{"compound": "α-cristobalite SiO₂(101) with a single-silanol density of 4.9 nm⁻²", "system": "band of the torsion of OH bonded to Si (mixed with the bend of OH bonded to Hf; the lower in wavenumber of 2 such; one mode per cell) at the reacting site before the step O-Hf(C5H5)(OH)2* + H2O → O-Hf(OH)3* + CpH (earlier: HfCp(NMe2)3 binds at O-H and loses NMe2 as HNMe2, then H2O replaces the grafted group's NMe2 with OH, releasing HNMe2 (twice)), 1.6 nm² supercell", "method": "PBEsol", "remark": "such values missed their lab check in r2SCAN+rVV10; less sure, as it couples to atoms that were held", "wave number (harmonic) [cm^-1]": 802}